DFT results

In-Ga-Zn oxide (amorphous, 1:2:1 metal atomic ratio), O atom (bonded to 1 In and 3 Zn at 1.96 to 2.08 Å), defect-free, quenched sample 5
functional: HSE06 on r²SCAN geometries
remark: such values missed their lab check; a learned potential made the glass
NQCC C_Q for ¹⁷O: -2.57 MHz

Ru(0001) surface with a 1/4 ML p(2×2) oxygen adlayer in hcp hollow sites, surface Ru atom (bonded to 9 Ru, and to N of the adsorbate; 1.2 Å below the adsorbate-free surface's top heavy atom) beside intact adsorbed (3-aminopropyl)triethoxysilane, coverage 0.57 per nm²
functional: r²SCAN on r²SCAN+rVV10 geometries
Bader charge on Ru in the ground state: 0.13 e
Bader charge of Ru with the core hole (hole charge included): -0.17 e

bilayer of WSiGeN4 (N-Si-N-W-N-Ge-N from the bottom) on WSiGeN4 (N-Ge-N-W-N-Si-N from the bottom) in AbBcBbA AcCbCcA stacking, sites lettered from the bottom, anions in capitals
functional: r²SCAN+rVV10
remark: not checked against measurements
E − E(AbBcBbA BaAcAaB): 93.38 meV per unit cell
interlayer separation measured between the facing planes of atoms: 3.522 Å

reaction Si3H8* + Cl* → SiH3SiH2SiH2* + HCl* on Ni-terminated δ-Ni2Si(100) (axes b < a < c) precovered with 5.7 Cl per nm², 1.05 nm² cell
functional: rev-vdW-DF2
remark: this method missed its lab check on clean surfaces' barriers; an adsorbed state may be short-lived; it may split as it lands; the barrier may be too high, as the path starts above the reactants' lowest state; the layer rearranges into a higher form than its reference, and a lower one may exist; close to its periodic image, so may depend on the cell's size
ΔE‡ from the separately adsorbed reactants: 1.59 eV

initially bare GaAs(110), after adsorbing 2.2 HCl per nm², removal of one surface atom as AsCl3(g), 1.35 nm² cell
functional: rev-vdW-DF2//r²SCAN+rVV10
remark: not checked against measurements; an upper bound
minimum removal energy over the sites sampled, any ligands coming from the surface: 4.95 eV

monoclinic Ga2O3, complex of a chlorine atom occupying an oxygen lattice site and a lithium atom occupying a gallium lattice site, charge +1, spin 1, on the Ga site with 4 O at a mean 1.84 Å and the O site with 3 Ga at a mean 1.91 Å, about Cs symmetry, nucleus: Ga with 6 O at 1.93 to 2.07 Å, 1.99 Å from the atom with the most spin, mean of 2 alike
functional: DFT-HSE06
⁶⁹Ga nuclear quadrupole coupling eQV_zz/h: 11.6 MHz
EFG asymmetry (V_xx − V_yy)/V_zz: 0.43
net spin within the atom's Voronoi cell: -0.006 electrons
s-projected spin magnetization within the atom's PAW sphere: -0.004 electrons
integrated p spin density inside the atomic PAW sphere: -0.006 electrons

Si2CN4 (space group Aea2), molybdenum atom occupying a silicon lattice site
functional: DFT-HSE06
shortest Mo–N bond length, q = -1: 2.03 Å
Δr(Mo) from the lattice site, q = -1: 0.43 Å
shortest Mo–N bond length, q = -2: 2.00 Å
Δr(Mo) from the lattice site, q = -2: 0.73 Å
shortest Mo–N bond length, q = -3: 1.73 Å
Δr(Mo) from the lattice site, q = -3: 1.03 Å

aqueous oxidation of the Ge-Ge bond of Ge(OGeH3)(GeH3)2-GeH3 (a cluster model of germanium under its native oxide) by HO2⁻, 3 further explicit waters, etchant at 1 mol/L, multistep oxidation
functional: B3LYP-D4/C-PCM
remark: this method missed its lab check; ωB97M-V's barriers for Ge and SiGe are far above those from measured etch rates
Gibbs energy change at 25 °C on going from the structure at the foot of the ωB97M-V barrier to the one at its top: 69.1 kJ/mol

short-circuited Cr(110)/HfO2(001)/Cr(110) capacitor with a polar Pca2_1 film, 8 cation planes thick, bcc Cr strained to fit the film, abrupt single-domain model, polarization counted from cubic fluorite, planes counted from the interface that the polarization points away from
functional: r²SCAN+rVV10
remark: not checked against measurements; the electrode is strained by up to 5.4%
layer-resolved density of states at E_F for cation layer 1: 0.12 per eV per cation
layer-resolved density of states at E_F for cation layer 2: 0.0074 per eV per cation
layer-resolved density of states at E_F for cation layer 3: 0.00045 per eV per cation
layer-resolved density of states at E_F for cation layer 4: 3.5e-05 per eV per cation
layer-resolved density of states at E_F for cation layer 5: 5.5e-05 per eV per cation
layer-resolved density of states at E_F for cation layer 6: 0.00064 per eV per cation

nonpolar o-phase (Pbcn) ZrO2 (100) film with 6 layers of metal ions and vacuum on both sides, indexed on a 5.0 × 5.6 × 5.2 Å cell, with 1 × (O replaced by 2 F) on each face per 29 Å² cell
functional: one-shot HSE06 on r²SCAN+rVV10 orbitals and geometries
remark: not checked against measurements; the Pbcn crystal isn't quite a minimum
E_surf (mean of both faces, relative to the crystal and free HF and H2O at 0 K): 0.43 J m⁻²
energy with respect to the bulk monoclinic (P21/c) phase and isolated HF and H2O molecules at 0 K: 238.1 meV per cation

(Ba, W) co-doped monoclinic ZrO2 (P21/c) with 3.12% Ba and 3.12% W on the cation sites, stress-free, one quasi-random Zr30BaWO64 cell
functional: DFT (LDA)
remark: not checked against measurements
total energy difference with respect to the polar Pca2_1 polymorph: -29.6 meV per formula unit

unmodified silver (111), ordered monolayer of the alkyne C8H6 (R-C≡CH → RCC* + ½ H2, R = phenyl)
functional: rev-vdW-DF2
remark: this kind of calculation missed its lab check
energetically most favorable coverage on a per-molecule basis (out of 3.47, 3.97 and 4.63): 4.63 molecules/nm²